Simulation summary

Within GAM, Al substituting for Ga (5-fold site) in SrAu2Ga2 (space group Cmme) (1 in 12) is found to have a near-Fermi-level density of states (DOS, window half-width ≈ 0.4 eV) of 0.441 states/eV per atom.

Within hybrid DFT (HSE06), YbGa$_2$Al$_2$ (space group #139) is found to have a near-Fermi-level density of states (DOS, window half-width ≈ 0.4 eV) of 0.271 states/eV per atom.

The neutral $\mathrm{Zr_{Zn}}$ defect in Zr$_4$ZnO$_2$ (space group #11) (28-atom simulation cell) was studied in hybrid DFT (HSE06), where its near-Fermi-level density of states (DOS, window half-width ≈ 0.4 eV) equals 0.393 states/eV per atom.

The $\mathrm{Fe_{Cu}}$ defect in UCu$_4$Al$_8$ (space group #139) (substitution level 1/8) was studied in rVV10, where its near-Fermi-level density of states (DOS, window half-width ≈ 0.4 eV) equals 0.601 states/eV per atom, its spin polarization near E$_F$ equals 43.82 %, its total spin moment per cell equals 4.865 μ_B and its largest on-site spin moment equals 2.066 μ_B.

Within HISS, the $\mathrm{Ag_{Cu}}$ defect in YbCuPbSe$_3$ (space group #63) (substitution level 1/6) is found to have a near-Fermi-level density of states (DOS, window half-width ≈ 0.4 eV) of 0.557 states/eV per atom.

Within hybrid DFT (HSE06), Pt$_2$AuCu$_9$ (space group #123) is found to have a near-Fermi-level density of states (DOS, window half-width ≈ 0.4 eV) of 0.196 states/eV per atom.

LaRu$_2$GeN (space group #63) was studied in hybrid DFT (HSE06), where its near-Fermi-level density of states (DOS, window half-width ≈ 0.4 eV) equals 0.364 states/eV per atom.

BaHfAs2 (space group C2/m) was studied in DFT (LDA), where its near-Fermi-level density of states (DOS, window half-width ≈ 0.4 eV) equals 0.217 states/eV per atom.